First-principles data

Lu5W2N5 [#139], compare: mixture | DFT (PBEsol) | electronic band gap from the PBE functional revised for solids (PBEsol) 0.00 eV
TiV2ZnC2 [P63/mmc], compare: mixture | DFT (PBEsol) | electronic band gap from the PBE functional revised for solids (PBEsol) 0.00 eV
antiperovskite Ni3CuN, compare: elements | DFT (PBEsol) | electronic band gap from the PBE functional revised for solids (PBEsol) 0.00 eV [measured: band gap 0 eV (perovskite, a metal, no gap)]
PbCu15Zn8GaSn7S32 [#1], compare: mixture | DFT (PBEsol) | electronic band gap from the PBE functional revised for solids (PBEsol) 0.08 eV